Simulation summary

Within rev-vdW-DF2, Co(CO)4 adsorbed on I-precovered (5.4 nm⁻²) Si-terminated CoSi2(111) (1.12 nm² cell) is found to have a nearest-neighbour Co_ads–Si_surf distance of 2.62 Å, a shortest adsorbate-surface Co-Co bond length of 2.77 Å, a nearest-neighbour C_ads–Co_surf distance of 1.82 Å, a nearest-neighbour C_ads–Si_surf distance of 2.19 Å, a nearest-neighbour O_ads–Si_surf distance of 1.82 Å and a longest intra-adsorbate Co-C bond length of 1.83 Å.